DFT results

Task: estimate the r2SCAN+rVV10 result for a free-standing (111) slab of nonpolar orthorhombic (Pbcn) Hf0.5Zr0.5O2 with 5 cation layers (alternating Hf/Zr planes, NH replacing O at a coverage of 2 per 48 Å² per side, indexed to a 4.9 × 5.7 × 5.2 Å cell) (remark: not checked against measurements; it may have no barrier to the lower form; sensitive to the arrangement of H; only metastable).
Answer: average bond length d_avg of O coordinated to 3 metal atoms at the surface with lower E_vac 2.14 Å and mean Bader charge on O atoms coordinated by 3 cations on the lower-vacuum-level face -1.36 e